Computed values

Task: estimate the r2SCAN+rVV10 result for the ligand transfer O* + NbCl5 → O-NbCl4* + Cl*, which hands Cl to a top Mg atom (originally bonded to 5 O) on (100)-oriented MgO with a clean surface (simulation cell with a 1.41 nm² cross-section parallel to the surface) (remark: the ligand ends on another atom).
Answer: Cl-Mg distance in the product between the atoms that were meant to bond 3.90 Å and length of the new Nb-O bond in the product 1.81 Å